Calculated properties

| Compound | Symmetry | Functional | N(E$_{F}$) [per eV per atom] |
|---|---|---|---|
| Eu$_{3}$In$_{2}$O$_{7}$ | Cmc2$_{1}$, orthorhombic | r²SCAN | 1.00 |